isolated TiO₂(101) slab of 6 cation layers cleaved from bulk anatase (I41/amd), 2×1 cell, bare, doped with 1 Hf for Ti per 39 Å² cell, dopants in the outermost cation layer / r2SCAN+rVV10 (remark: not checked against measurements) / solution energy (taking up monoclinic HfO2 and giving off rutile TiO2): 0.486 eV per Hf / ΔE_vac(doped) − ΔE_vac(undoped) with ΔE_vac taken as dopant-side face minus far face: 0.16 eV